Computed values

* ZnSnN2 (zinc tin nitride) (No. 29), (100) slab, thickness t = 5.9 Å: PBE+D3(BJ) electron affinity 4.65 eV
* 2H-gallium monoarsenide, (11-20) slab, thickness t = 8.0 Å: PBE+D4 electron affinity 3.76 eV [measured: GaAs (F-43m): electron affinity 4.07 eV (300 K)]